Relaxed structures from a DFT study of a Si vacancy near the interface of SiO2 on Si(111)

They can include metastable forms and reference structures, such as a clean host or a free molecule. Learned potentials proposed many of the starting structures, and made any amorphous part.

A periodic cell (H6O85Si181, charge -2), relaxed in r2SCAN:
272
Lattice="11.5491 0 0 0 13.3358 0 -0.2515 0.7446 30.4363" pbc="T T T"
Si 7.577 0.193 0.644
Si 9.517 3.62 0.564
Si 11.412 0.281 0.69
Si 1.933 3.451 0.736
Si 0.011 6.893 0.712
Si 3.729 6.93 0.718
Si 1.824 10.272 0.722
Si 5.578 10.327 0.69
Si 9.563 10.252 0.662
Si 3.754 0.388 0.779
Si 5.645 3.593 0.813
Si 7.599 6.845 0.826
Si 7.563 9.161 1.341
Si 7.619 2.456 1.393
Si 11.434 2.505 1.441
Si 1.821 12.519 1.437
Si 1.874 5.717 1.482
Si 9.589 5.804 1.481
Si 3.723 9.145 1.523
Si 11.464 9.127 1.487
Si 5.642 12.517 1.51
Si 9.513 12.467 1.47
Si 5.636 5.816 1.565
Si 3.792 2.497 1.756
Si 7.617 2.469 3.789
Si 11.443 2.494 3.824
Si 9.559 5.804 3.84
Si 11.445 9.135 3.845
Si 7.583 9.155 3.752
Si 1.819 12.497 3.815
Si 9.518 12.478 3.83
Si 1.846 5.775 3.852
Si 5.657 5.821 3.904
Si 3.74 9.146 3.875
Si 5.66 12.497 3.866
Si 3.763 2.488 4.048
Si 9.527 1.367 4.619
Si 7.612 4.697 4.601
Si 1.815 8.009 4.636
Si 9.498 8.041 4.604
Si 5.68 8.054 4.641
Si 3.731 11.38 4.641
Si 7.591 11.361 4.609
Si 11.447 11.369 4.613
Si 1.796 1.362 4.668
Si 5.715 1.366 4.684
Si 3.752 4.722 4.734
Si 11.462 4.697 4.655
Si 1.806 1.361 7.028
Si 5.7 1.365 7.032
Si 9.525 1.371 6.987
Si 7.611 4.706 6.968
Si 11.458 4.705 7.006
Si 1.813 8.015 6.999
Si 5.68 8.049 7.006
Si 9.505 8.038 6.98
Si 3.74 11.377 7.005
Si 7.602 11.365 6.978
Si 11.444 11.371 6.977
Si 3.753 4.718 7.066
Si 7.615 0.244 7.796
Si 11.43 0.245 7.804
Si 3.751 0.263 7.805
Si 1.82 3.591 7.807
Si 5.697 3.598 7.786
Si 9.526 3.598 7.769
Si 3.751 6.942 7.817
Si 7.592 6.92 7.803
Si 11.422 6.927 7.796
Si 1.809 10.246 7.767
Si 5.675 10.27 7.785
Si 9.523 10.258 7.78
Si 5.708 3.601 10.134
Si 9.528 3.608 10.122
Si 1.806 10.242 10.123
Si 5.679 10.271 10.144
Si 11.429 0.248 10.167
Si 3.756 0.272 10.175
Si 7.608 0.256 10.155
Si 1.828 3.597 10.156
Si 3.75 6.925 10.173
Si 7.583 6.916 10.18
Si 11.416 6.916 10.171
Si 9.526 10.264 10.15
Si 3.777 2.522 10.926
Si 7.63 2.487 10.923
Si 11.436 2.488 10.915
Si 1.808 5.821 10.942
Si 3.742 9.162 10.91
Si 7.602 9.157 10.938
Si 1.817 12.459 10.908
Si 5.659 5.794 10.988
Si 9.49 5.801 10.998
Si 11.434 9.137 10.962
Si 5.684 12.485 10.96
Si 9.503 12.477 10.983
Si -0.101 2.49 13.262
Si 7.64 2.499 13.27
Si 3.815 2.558 13.275
Si 1.829 5.801 13.3
Si 11.428 9.125 13.338
Si 3.747 9.167 13.254
Si 7.607 9.159 13.303
Si 1.82 12.452 13.258
Si 5.691 12.499 13.326
Si 5.65 5.746 13.364
Si 9.437 5.757 13.385
Si 9.485 12.492 13.357
Si 1.878 1.385 13.864
Si 5.727 1.408 14.047
Si 5.665 8.021 13.97
Si 9.547 1.396 14.136
Si -0.116 4.707 14.073
Si 1.849 8.031 14.057
Si 9.485 7.996 14.132
Si 3.758 11.377 14.078
Si 11.414 11.371 14.081
Si 7.571 11.353 14.203
Si 7.518 4.615 14.296
Si 3.698 4.732 14.272
Si 1.97 1.41 16.147
Si 5.909 1.816 16.338
Si 5.66 8.051 16.28
Si -0.124 4.725 16.423
Si 1.903 8.093 16.407
Si 11.375 11.383 16.439
Si 3.784 11.512 16.437
Si 9.636 1.411 16.528
Si 9.425 7.943 16.508
Si 7.54 11.377 16.625
Si 3.78 4.702 16.673
Si 7.281 4.334 16.824
Si 3.987 0.511 16.999
Si -0.051 6.99 17.131
Si 1.802 10.35 17.092
Si 0.108 13.645 17.056
Si 7.59 13.713 17.14
Si 1.777 3.529 17.158
Si 7.4 6.76 17.184
Si 9.515 3.662 17.326
Si 3.819 7.018 17.302
Si 5.554 10.183 17.268
Si 9.475 10.169 17.295
O 6.551 4.214 18.386
H 3.883 0.509 18.479
O 0.536 0.464 18.659
O 1.522 3.018 18.744
O 1.625 10.287 18.733
O 7.411 0.545 18.789
O 6.982 6.758 18.825
O 4.108 7.441 18.922
O 5.268 9.853 18.893
O 9.815 3.832 18.973
O 9.572 9.935 18.951
Si 0.233 6.816 19.434
Si 1.191 1.654 19.54
Si 6.699 5.321 19.565
H 1.3 5.828 19.743
Si 4.563 8.72 19.836
O 10.369 6.25 20.051
O 7.982 11.667 20.061
Si 8.026 13.278 20.131
Si 9.598 4.824 20.241
O 0.738 8.207 20.205
Si 1.658 9.567 20.157
O 2.524 1.09 20.272
Si 8.912 10.38 20.353
O 9.537 13.791 20.351
O 8.014 5.024 20.464
O 3.191 9.234 20.545
O 5.397 5.289 20.571
O 0.13 1.927 20.732
O 5.549 8.46 21.128
O 8.007 9.241 21.054
O 1.127 10.627 21.249
Si 10.645 0.901 21.428
O 10.055 10.742 21.42
O 7.197 13.757 21.406
O 4.765 1.38 21.542
O 10.152 4.19 21.606
Si 3.165 1.456 21.692
H 1.375 7.237 21.847
O -0.127 12.911 21.927
Si 6.724 9.138 22.031
Si -0.115 11.298 22.014
O 2.721 2.951 22.148
Si 5.219 5.463 22.175
Si 6.026 0.848 22.383
O 6.638 6.072 22.635
O 1.311 6.676 22.627
O 6.311 10.604 22.594
O 10.024 1.768 22.66
O 3.954 6.387 22.663
Si 10.448 3.327 22.913
O 2.658 13.763 22.852
O 5.139 4.067 22.999
O 0.439 3.393 23.314
O 5.556 12.954 23.295
O 6.602 1.966 23.386
O 7.101 8.38 23.438
Si 2.009 3.374 23.546
Si 2.576 6.306 23.553
O -0.013 10.87 23.559
Si 6.038 11.543 23.872
Si 7.014 6.86 23.976
Si 5.984 3.256 24.106
O 2.485 4.793 24.092
O 9.701 3.951 24.193
Si 2.289 0.694 24.413
O 8.409 6.298 24.61
O 2.384 2.279 24.678
O 0.766 13.601 24.687
O 7.206 4.043 24.779
O 4.827 11.015 24.801
O 7.33 11.737 24.848
O 2.42 7.161 24.945
O 2.298 10.876 24.922
H 9.871 13.07 24.861
O 5.786 6.588 25.028
Si 0.714 10.58 24.956
Si 8.627 4.74 25.064
O 5 2.86 25.328
O 0.584 9.022 25.289
O 3.326 13.227 25.361
Si 3.55 11.637 25.573
Si 11.114 13.056 25.627
Si 1.494 7.921 26.034
O 0.025 11.548 26.058
Si 7.54 11.967 26.44
O 9.031 4.65 26.631
Si 5.734 6.246 26.616
O 7.529 13.535 26.826
Si 5.07 3.238 26.898
O 0.376 7.12 26.931
O 8.944 11.287 26.884
O 10.929 13.972 26.936
O 5.796 4.684 27.02
O 7.046 7.005 27.135
O 2.496 8.579 27.136
O 3.756 11.41 27.166
O 4.373 6.778 27.273
O 6.365 11.257 27.266
O 3.616 3.307 27.576
O 5.891 2.097 27.681
O 8.457 2.406 27.84
O 10.903 3.157 27.797
O 10.642 9.364 27.775
O 1.54 1.775 27.914
Si 9.387 3.712 27.901
Si 7.28 1.333 27.952
Si -0.06 1.663 28.035
Si 10.929 7.773 28.042
Si 3.763 8.071 28.003
O 4.909 9.206 28.022
Si 5.016 10.816 27.998
O 9.486 7.039 28.051
Si 9.317 10.258 28.074
O 8.077 9.218 28.22
Si 7.985 7.605 28.268
Si 2.671 2.631 28.689
O 9.198 4.446 29.336
O 9.463 11.088 29.448
O 7.266 14.042 29.438
O 11.058 1.08 29.479
O 0.013 7.599 29.513
O 3.35 7.691 29.507
O 5.046 11.342 29.515
O 3.493 1.572 29.61
O 1.97 3.812 29.572
O 7.293 7.204 29.656
H 1.588 10.972 29.665
H 5.227 4.348 29.767

A periodic cell (H6O85Si181), relaxed in r2SCAN:
272
Lattice="11.5491 0 0 0 13.3358 0 -0.2515 0.7446 30.4363" pbc="T T T"
Si 7.551 0.192 0.624
Si 9.521 3.616 0.575
Si 11.411 0.278 0.684
Si 1.937 3.445 0.723
Si 0.011 6.882 0.696
Si 3.732 6.921 0.695
Si 9.57 10.247 0.656
Si 1.826 10.263 0.718
Si 5.582 10.317 0.702
Si 3.749 0.382 0.757
Si 5.647 3.582 0.804
Si 7.604 6.831 0.802
Si 7.57 9.146 1.331
Si 7.617 2.448 1.389
Si 11.439 2.499 1.44
Si 1.818 12.511 1.425
Si 9.499 12.467 1.445
Si 1.875 5.711 1.468
Si 5.637 5.807 1.544
Si 9.589 5.8 1.482
Si 3.721 9.131 1.52
Si 11.466 9.115 1.48
Si 5.631 12.509 1.512
Si 3.791 2.486 1.743
Si 7.579 9.142 3.747
Si 7.606 2.457 3.785
Si 11.435 2.484 3.823
Si 1.833 5.764 3.842
Si 9.548 5.796 3.84
Si 11.436 9.123 3.839
Si 1.809 12.484 3.807
Si 9.504 12.472 3.815
Si 5.649 5.809 3.888
Si 3.726 9.125 3.875
Si 5.646 12.483 3.867
Si 3.752 2.474 4.037
Si 9.515 1.358 4.617
Si 7.6 4.685 4.597
Si 1.796 7.994 4.641
Si 5.673 8.039 4.634
Si 9.491 8.03 4.607
Si 3.715 11.361 4.64
Si 7.581 11.351 4.604
Si 11.432 11.359 4.606
Si 1.785 1.349 4.663
Si 5.702 1.353 4.679
Si 3.739 4.71 4.719
Si 11.448 4.687 4.655
Si 1.786 1.345 7.023
Si 5.68 1.348 7.026
Si 9.506 1.361 6.989
Si 7.59 4.693 6.966
Si 11.429 4.692 7.012
Si 1.779 7.998 7.012
Si 5.664 8.029 6.999
Si 9.486 8.027 6.987
Si 3.72 11.353 7.006
Si 7.587 11.353 6.978
Si 11.426 11.356 6.978
Si 3.729 4.702 7.052
Si 3.729 0.243 7.795
Si 7.595 0.234 7.798
Si 11.408 0.233 7.803
Si 1.794 3.576 7.799
Si 5.672 3.582 7.771
Si 9.498 3.587 7.785
Si 3.727 6.927 7.799
Si 7.576 6.906 7.804
Si 11.385 6.905 7.829
Si 1.787 10.228 7.78
Si 5.66 10.249 7.78
Si 9.505 10.248 7.791
Si 1.787 3.583 10.149
Si 5.668 3.583 10.116
Si 9.485 3.594 10.148
Si 1.784 10.214 10.144
Si 5.667 10.242 10.14
Si 3.715 6.916 10.15
Si 7.562 6.904 10.185
Si 11.351 6.892 10.219
Si 9.506 10.256 10.167
Si 3.727 13.578 10.162
Si 7.582 13.58 10.159
Si 11.404 13.571 10.167
Si 3.737 2.496 10.896
Si 7.577 2.477 10.934
Si 11.4 2.474 10.922
Si 1.774 5.812 10.921
Si 5.625 5.783 10.942
Si 3.735 9.136 10.919
Si 1.787 12.439 10.908
Si 5.66 12.456 10.935
Si 7.59 9.139 10.961
Si 11.402 9.122 10.992
Si 9.478 12.475 10.995
Si 9.417 5.764 11.087
Si 3.75 2.522 13.24
Si 7.556 2.479 13.292
Si 11.403 2.482 13.271
Si 1.728 5.826 13.27
Si 5.577 5.755 13.302
Si 3.751 9.12 13.268
Si 7.605 9.136 13.333
Si 1.784 12.422 13.254
Si 5.657 12.428 13.294
Si 11.391 9.112 13.374
Si 9.455 12.503 13.373
Si 9.306 5.701 13.525
Si 1.827 1.354 13.865
Si 5.647 1.33 13.987
Si 5.679 7.988 14.027
Si 3.725 11.33 14.048
Si 3.613 4.737 14.14
Si 11.38 4.697 14.084
Si 1.83 8.039 14.074
Si 11.376 11.37 14.103
Si 9.487 1.419 14.153
Si 9.46 7.965 14.214
Si 7.559 11.342 14.213
Si 7.272 4.545 14.399
Si 1.946 1.352 16.148
Si 5.744 1.478 16.309
Si 5.919 7.85 16.35
Si 0.121 4.782 16.405
Si 1.965 8.136 16.423
Si 3.84 11.34 16.391
Si 9.527 1.634 16.54
Si 11.398 11.476 16.458
Si 3.782 4.799 16.552
Si 9.579 8.018 16.602
Si 7.596 11.388 16.635
Si 5.931 3.827 16.692
Si 3.856 13.615 17.043
Si 0.009 0.437 17.083
O 8.588 5.176 17.065
Si 1.819 10.383 17.124
Si 1.911 3.458 17.175
Si 0.082 7.001 17.206
Si 7.615 13.731 17.204
Si 3.934 7.093 17.306
Si 5.685 10.078 17.268
Si 9.554 10.24 17.342
Si 9.717 3.983 17.356
Si 7.786 6.636 17.454
O 6.398 4.142 18.271
H 3.805 13.652 18.523
O 0.478 0.554 18.671
O 7.427 0.589 18.836
O 1.626 3.026 18.762
O 1.694 10.399 18.759
O 4.208 7.454 18.93
O 5.346 9.844 18.89
O 9.983 3.915 18.982
O 9.625 9.981 18.984
Si 6.748 5.362 19.33
Si 0.337 6.874 19.529
Si 1.207 1.685 19.574
H 1.429 5.924 19.843
Si 4.609 8.75 19.86
O 10.469 6.294 20.146
O 0.713 8.347 20.147
O 8.055 11.72 20.066
O 8.056 5.079 20.239
Si 1.697 9.641 20.176
Si 8.06 13.326 20.183
O 2.514 1.049 20.283
Si 9.659 4.885 20.254
O 9.549 0.56 20.404
O 5.508 5.425 20.427
Si 8.967 10.428 20.388
O 3.232 9.268 20.523
O 0.155 2.007 20.756
O 5.61 8.478 21.126
O 8.047 9.288 21.067
O 1.197 10.706 21.272
O 10.115 10.781 21.444
Si 10.685 0.968 21.471
O 4.771 1.328 21.518
O 7.213 13.75 21.455
Si 3.176 1.419 21.7
O 10.012 4.219 21.66
O -0.088 12.965 21.924
Si -0.059 11.355 22.036
O 2.757 2.926 22.131
Si 5.321 5.525 22.057
Si 6.768 9.17 22.055
Si 6.018 0.837 22.408
O 1.488 6.736 22.491
O 6.729 6.125 22.566
O 4.038 6.411 22.581
O 6.321 10.622 22.609
O 10.121 1.82 22.735
O 5.252 4.095 22.821
H 0.688 7.102 22.875
O 2.661 13.751 22.87
Si 10.484 3.397 22.955
O 0.494 3.604 23.211
O 5.546 12.952 23.322
O 6.574 1.966 23.4
Si 2.05 3.413 23.51
Si 2.683 6.322 23.511
O 7.147 8.404 23.45
O 0.026 10.91 23.571
Si 6.045 11.548 23.902
Si 5.992 3.316 24.031
O 2.636 4.8 24.035
Si 7.06 6.868 23.953
O 9.787 3.985 24.273
Si 2.271 0.704 24.425
O 8.45 6.309 24.601
O 2.313 2.3 24.653
O 7.241 4.061 24.705
O 0.757 13.587 24.696
O 4.835 11.028 24.832
O 2.438 7.167 24.899
O 7.347 11.736 24.859
H 9.868 13.044 24.875
O 5.817 6.568 24.98
Si 0.739 10.592 24.973
O 2.317 10.893 24.956
Si 8.643 4.753 25.081
O 4.947 3.016 25.23
O 0.613 9.015 25.242
O 3.323 13.26 25.377
Si 3.563 11.67 25.601
Si 11.109 13.042 25.645
Si 1.526 7.925 26.012
O 0.033 11.537 26.08
Si 7.567 11.966 26.451
Si 5.755 6.262 26.582
O 8.98 4.651 26.658
Si 5.065 3.277 26.828
O 7.581 13.534 26.832
O 0.404 7.124 26.905
O 8.967 11.274 26.88
O 10.928 13.972 26.943
O 5.822 4.704 27
O 7.054 7.045 27.099
O 2.519 8.591 27.109
O 4.388 6.799 27.222
O 3.777 11.447 27.192
O 6.389 11.272 27.286
O 5.894 2.088 27.526
O 3.629 3.318 27.551
O 10.889 3.163 27.781
O 10.669 9.358 27.766
Si 7.261 1.342 27.927
O 1.542 1.797 27.891
O 8.442 2.414 27.901
Si 9.375 3.716 27.92
Si -0.057 1.676 28.027
O 9.501 7.035 28.005
Si 10.947 7.764 28.019
Si 3.784 8.08 27.981
O 4.922 9.22 28.014
Si 5.036 10.829 28.009
Si 9.345 10.251 28.073
Si 8.003 7.605 28.247
O 8.104 9.217 28.237
Si 2.683 2.641 28.665
O 7.162 0.733 29.421
O 9.217 4.463 29.352
O 9.493 11.086 29.446
O 11.075 1.099 29.476
O 0.012 7.575 29.498
O 3.368 7.683 29.483
O 5.059 11.335 29.531
O 3.5 1.576 29.591
O 1.984 3.817 29.56
O 7.317 7.181 29.634
H 1.59 10.957 29.661
H 5.233 4.325 29.757

A periodic cell (H6O85Si181, charge -4), relaxed in r2SCAN:
272
Lattice="11.5491 0 0 0 13.3358 0 -0.2515 0.7446 30.4363" pbc="T T T"
Si 9.51 3.638 0.594
Si 7.552 0.215 0.657
Si 11.4 0.303 0.714
Si 0.007 6.911 0.731
Si 3.726 6.947 0.726
Si 1.809 10.295 0.743
Si 5.571 10.344 0.729
Si 9.556 10.266 0.685
Si 3.743 0.412 0.797
Si 1.924 3.474 0.754
Si 5.631 3.612 0.831
Si 7.595 6.864 0.834
Si 7.607 2.474 1.407
Si 7.559 9.176 1.364
Si 1.813 12.543 1.448
Si 11.429 2.526 1.46
Si 1.872 5.736 1.497
Si 9.584 5.824 1.493
Si 11.458 9.141 1.508
Si 3.711 9.16 1.533
Si 5.63 12.539 1.531
Si 9.497 12.488 1.47
Si 5.634 5.836 1.574
Si 3.782 2.517 1.773
Si 7.61 2.491 3.801
Si 11.437 2.517 3.843
Si 7.58 9.179 3.777
Si 1.813 12.521 3.825
Si 9.508 12.504 3.834
Si 1.841 5.793 3.87
Si 5.656 5.842 3.916
Si 9.554 5.828 3.855
Si 3.731 9.16 3.887
Si 11.441 9.151 3.867
Si 5.654 12.522 3.884
Si 3.756 2.509 4.066
Si 9.524 1.389 4.621
Si 7.615 4.715 4.606
Si 1.815 8.02 4.647
Si 5.681 8.069 4.642
Si 9.501 8.059 4.617
Si 3.731 11.396 4.633
Si 7.593 11.389 4.617
Si 11.444 11.39 4.602
Si 1.794 1.379 4.669
Si 5.715 1.389 4.689
Si 3.758 4.74 4.739
Si 11.459 4.717 4.664
Si 1.803 1.381 7.027
Si 5.701 1.392 7.039
Si 9.521 1.397 6.994
Si 7.612 4.726 6.976
Si 11.448 4.722 7.022
Si 1.813 8.025 7.017
Si 5.686 8.063 7.006
Si 9.508 8.056 6.996
Si 3.742 11.395 6.995
Si 7.605 11.404 6.991
Si 11.441 11.394 6.966
Si 3.759 4.735 7.074
Si 1.809 10.267 7.742
Si 3.753 0.281 7.789
Si 7.616 0.284 7.823
Si 11.428 0.265 7.794
Si 1.822 3.609 7.802
Si 5.706 3.619 7.802
Si 9.518 3.616 7.795
Si 7.598 6.935 7.809
Si 11.422 6.937 7.82
Si 3.764 6.955 7.822
Si 5.681 10.289 7.765
Si 9.527 10.283 7.772
Si 1.81 10.264 10.091
Si 5.693 10.284 10.119
Si 9.536 10.295 10.14
Si 3.759 0.286 10.157
Si 7.614 0.323 10.198
Si 11.429 0.272 10.157
Si 1.825 3.613 10.153
Si 5.727 3.622 10.158
Si 9.51 3.629 10.161
Si 3.776 6.933 10.183
Si 7.604 6.928 10.189
Si 11.404 6.922 10.203
Si 3.781 2.536 10.906
Si 11.431 2.507 10.918
Si 1.823 5.838 10.937
Si 3.745 9.181 10.868
Si 7.619 9.178 10.921
Si 11.447 9.163 10.939
Si 1.818 12.479 10.886
Si 5.694 12.496 10.921
Si 5.694 5.808 11.025
Si 9.506 12.507 10.983
Si 7.624 2.548 11.062
Si 9.481 5.804 11.075
Si 3.727 9.199 13.201
Si 1.807 12.485 13.236
Si 11.423 2.526 13.266
Si 3.802 2.563 13.255
Si 1.79 5.83 13.293
Si -0.103 9.173 13.307
Si 7.628 9.18 13.281
Si 5.692 12.488 13.276
Si 5.683 5.801 13.416
Si 9.483 12.547 13.359
Si 7.605 2.686 13.472
Si 9.347 5.763 13.493
Si 1.855 1.409 13.853
Si 5.643 8.093 13.919
Si 5.717 1.39 13.985
Si 1.851 8.059 14.049
Si 3.744 11.391 14.021
Si 11.404 4.741 14.075
Si 9.531 8.033 14.092
Si 11.41 11.406 14.074
Si 9.513 1.452 14.16
Si 3.693 4.769 14.177
Si 7.582 11.372 14.176
Si 7.358 4.85 14.879
Si 1.927 1.359 16.139
Si 5.759 8.07 16.217
Si 5.738 1.393 16.307
Si -0.037 4.665 16.414
Si 1.924 8.041 16.412
Si 3.76 11.362 16.372
Si 11.388 11.377 16.437
Si 9.624 1.531 16.543
Si 9.522 7.937 16.455
Si 3.824 4.724 16.597
Si 7.577 11.361 16.601
Si 7.552 6.615 16.726
Si 5.965 3.685 16.777
Si 3.816 13.606 17.026
Si -0.008 6.913 17.134
Si 1.791 10.285 17.089
Si 0.04 13.656 17.066
Si 1.851 3.475 17.158
Si 5.596 10.167 17.247
Si 7.657 13.684 17.16
Si 3.927 7.049 17.257
Si 9.502 10.14 17.277
Si 9.512 3.827 17.358
O 7.009 6.321 18.313
O 6.348 3.824 18.423
H 3.776 13.631 18.507
O 0.513 0.481 18.668
O 1.693 10.343 18.739
O 7.449 0.528 18.809
O 1.616 2.997 18.759
O 4.211 7.435 18.885
O 5.302 9.866 18.885
O 9.572 9.939 18.944
O 10.028 3.816 19.012
Si 6.707 5.105 19.346
Si 1.21 1.648 19.54
Si 0.252 6.831 19.451
H 1.353 5.889 19.777
Si 4.596 8.721 19.811
O 10.409 6.25 20.133
O 0.669 8.291 20.114
Si 1.679 9.565 20.138
O 8.025 11.678 20.122
Si 9.64 4.807 20.219
Si 8.06 13.288 20.16
O 2.523 1.04 20.285
O 8.028 4.948 20.266
Si 8.953 10.379 20.356
O 9.56 13.822 20.401
O 5.478 5.303 20.457
O 3.209 9.188 20.513
O 0.172 1.948 20.753
O 5.591 8.459 21.104
O 8.05 9.243 21.072
O 1.196 10.632 21.257
Si 10.697 0.914 21.449
O 10.119 10.723 21.405
O 7.22 13.776 21.428
O 4.772 1.344 21.539
Si 3.173 1.42 21.693
O 10.023 4.204 21.67
O -0.082 12.909 21.921
Si 6.755 9.126 22.028
Si -0.059 11.296 22.001
O 2.746 2.921 22.143
Si 5.303 5.45 22.064
Si 6.028 0.824 22.395
O 1.501 6.706 22.485
O 6.709 6.055 22.577
O 4.035 6.356 22.608
O 6.328 10.575 22.62
O 10.124 1.77 22.715
H 0.666 7.032 22.826
Si 10.47 3.351 22.936
O 5.226 4.042 22.878
O 2.667 13.745 22.868
O 0.475 3.553 23.245
O 5.553 12.914 23.279
O 6.572 1.919 23.437
O 7.129 8.351 23.428
Si 2.034 3.389 23.522
Si 2.674 6.293 23.523
O 0.02 10.867 23.55
Si 7.048 6.822 23.942
Si 6.048 11.523 23.889
Si 5.984 3.267 24.072
O 2.603 4.778 24.067
O 9.758 3.914 24.268
Si 2.28 0.687 24.421
O 8.445 6.266 24.581
O 2.321 2.28 24.665
O 7.228 4.023 24.745
O 0.766 13.568 24.695
O 4.834 11.015 24.823
O 2.425 7.145 24.91
O 2.313 10.887 24.946
O 7.338 11.739 24.862
H 9.873 13.061 24.885
O 5.822 6.547 24.997
Si 0.734 10.577 24.953
Si 8.642 4.715 25.08
O 0.618 9.004 25.247
O 4.947 2.965 25.276
O 3.333 13.243 25.371
Si 3.564 11.652 25.597
Si 11.116 13.039 25.651
Si 1.524 7.915 26.026
O 0.023 11.523 26.059
Si 7.553 11.976 26.457
Si 5.762 6.25 26.601
O 9.002 4.659 26.653
O 7.55 13.544 26.832
Si 5.051 3.265 26.869
O 0.396 7.135 26.927
O 8.959 11.298 26.89
O 5.813 4.691 27.015
O 10.954 13.959 26.955
O 7.069 7.017 27.114
O 2.53 8.582 27.109
O 4.398 6.799 27.237
O 3.77 11.432 27.187
O 6.372 11.276 27.279
O 5.872 2.083 27.584
O 3.609 3.33 27.571
O 10.879 3.155 27.775
O 10.656 9.373 27.765
O 1.538 1.81 27.916
O 8.426 2.426 27.853
Si 9.37 3.72 27.927
Si 7.256 1.346 27.95
O 9.501 7.05 28.036
Si 3.789 8.078 28.003
O 4.925 9.221 28.01
Si 5.029 10.831 28.026
Si -0.06 1.676 28.052
Si 10.944 7.785 28.05
Si 9.329 10.265 28.084
O 8.088 9.225 28.189
Si 7.997 7.614 28.267
Si 2.669 2.662 28.705
O 7.2 0.741 29.437
O 9.201 4.459 29.352
O 11.052 1.109 29.49
O 0.018 7.614 29.518
O 3.366 7.694 29.497
O 9.462 11.086 29.458
O 5.053 11.346 29.536
O 3.491 1.6 29.616
O 1.966 3.846 29.576
O 7.297 7.228 29.649
H 1.561 10.997 29.682
H 5.208 4.366 29.783
